Computed values

| formula | case | theory | remark | result |
|---|---|---|---|---|
| Si(100)-(2×1), with one H on each dimer atom | band of the antisymmetric deformation of CH3 bonded to O (6 modes per cell) at the reacting site after the step Si-H* + Hf(OMe)4 → Si-Hf(OMe)3* + MeOH, 1.2 nm² cell | PBEsol | not checked against measurements; the product may have lower forms | infrared band strength per cell for out-of-plane polarisation 14 km/mol |
| α-cristobalite SiO2(101) with 4.9 single silanols per nm² | band of the Si-O stretch of OH bonded to Si (mixed with the bend of OH bonded to Si; motion of the slab's own bonds; 8 modes per cell) at the reacting site after the step O-SiMe3* + AlCl3 → O-AlCl2* + SiMe3Cl (earlier: SiMe3(NMe2) binds at O-H and loses NMe2 as HNMe2), 1.6 nm² cell | r2SCAN+rVV10 | not checked against measurements; the product may have lower forms | infrared band strength per cell for out-of-plane polarisation 560 km/mol |
| NH$_2$/NH-terminated β-Si$_3$N$_4$(0001) (6.0 NH$_2$ nm⁻², 6.0 NH nm⁻²) | band of the C-O stretch of CO bonded to Ru (the higher in wavenumber of 2 such; one mode per cell) at the reacting site after the step Ru(dmbd)(CO)3 → Ru(dmbd)(CO)2* + CO (dmbd = 2,3-dimethylbutadiene), 1.5 nm² cell | rev-vdW-DF2 | not checked against measurements; the product may have lower forms | infrared band strength per cell for out-of-plane polarisation 0.9 km/mol |
| bare (0001)-oriented Ru | band of the torsion of CH3 bonded to three Ru (mixed with the rock of CH3 bonded to three Ru; 3 modes per cell) at the reacting site after the step AlMe2* → AlMe* + Me* (earlier: AlMe3 monomer dissociates at its bond to Me), 1.0 nm² cell | r2SCAN+rVV10 | not checked against measurements; one Me had left the Al atom beforehand, which the equation doesn't show; the product may have lower forms | infrared band strength per cell for out-of-plane polarisation 0.0 km/mol |
| hydroxylated m-HfO$_2$($\bar{1}$11) (2.3 terminal OH and 2.3 μ-OH per nm²) | band of the antisymmetric Hf-O stretch of O bonded to two Hf and Ru (mixed with the antisymmetric Hf-O stretch of O bonded to three Hf and Ru; Ru-C stretch of CH bonded to two C and Ru; one mode per cell) at the reacting site after the step O-H* + RuCp2 → O-Ru(C5H5)* + CpH, 1.3 nm² cell | PBEsol | not checked against measurements; the product may have lower forms; less sure, as it couples to atoms that were held; rough, from few k-points | absolute IR intensity A per cell (E ∥ surface, both directions summed) 250 km/mol |